Calculated properties

compound & method & result \\
\hline
B-for-Ge substitution at site 3 in plane 1 of the a-Ti$_{0.33}$(Si,Ge)0.67-on-Si$_{0.5}$Ge$_{0.5}$ contact (coordination 1 Ti + 2 Ge + 1 Si, sample 2) & r²SCAN (VASP, relaxed) & segregation energy relative to the bulk 0.561 eV; electron Schottky barrier shift Δφ$_{Bn}$ -0.145 eV; change in volume relative to the undoped structure -2.26 Å^3 \\
P hop along Si(III)-O-Si(IV) (thick rough SiO$_2$/Si(001) interface, model E, across site 7, θ(Si-O-Si) = 129°, strain ε = +4.0%) & hybrid DFT (HSE06) & E$_f$ (relative to the atom in c-Si) 1.97 eV; net energy change on hopping 0.325 eV; migration energy 2.22 eV \\
In substituting for Si in atomic layer 1 of the interface between amorphous Hf$_{0.50}$Si$_{0.50}$ and Si (site 1, coordinated by 1 Hf and 4 Si, sample 4) & a tunnelling model on r²SCAN (VASP, relaxed, spin orbit: False) & log₁₀ of the contact resistance-area product in Ω·cm² -8.71 \\
(H$_3$C)$_2$(H$_3$SiO)Si-CF$_3$ (CF$_2$ elimination) & MP2 (Psi4) & energy barrier 1.564 eV; ΔE$_{rxn}$ 0.745 eV \\
O on 2 ML Pt/Ir(111) under +4% strain & PET-MAD (a learned potential) & O adsorption energy at 1/4 ML coverage -2.05 eV; E$_{ads}$(O) from 1/4 to 1/2 ML -1.41 eV; differential adsorption energy of oxygen on going from 1/2 to 1 monolayer -0.29 eV; perpendicular O–substrate stretch at θ = 1/4 ML 423 cm^-1 \\
Si hopping along O-Si⁴⁺-O in amorphous SiO2, model A (around 80: Si-O-Si 138° and 171°) at +4.0% strain & PET-MAD (a learned potential) & E$_f$ (relative to the atom in c-Si) 4.08 eV; net energy change on hopping -0.435 eV \\
oxygen on a monolayer of Al on Ir on Al(111) at -2.5% strain & PET-MAD (a learned potential) & O adsorption energy at 1/4 ML coverage -5.09 eV; E$_{ads}$(O) from 1/4 to 1/2 ML -5.79 eV; differential adsorption energy of oxygen on going from 1/2 to 1 monolayer -6.44 eV; perpendicular O–substrate stretch at θ = 1/4 ML 459 cm^-1 \\
sample 21 of the Sb-doped a-Ti$_{0.50}$(Si,Ge)0.50-on-Si$_{0.5}$Ge$_{0.5}$ contact (dopant on Ge site 2, plane 1, adjacent to 1 Ti and 3 Ge) & r²SCAN (VASP, relaxed, spin orbit: False) & segregation energy relative to the bulk -1.04 eV; electron Schottky barrier shift Δφ$_{Bn}$ -0.0203 eV; change in volume relative to the undoped structure 14.7 Å^3 \\